## Ga2ZnSSe3 [P1]
HSE06 hybrid DFT results
computed energy band gap: 2.7 eV

## Pt4VMnTa2 [Cmmm]
PET-OMat-S (machine-learned potential) results
formation energy per atom: -0.6 eV/atom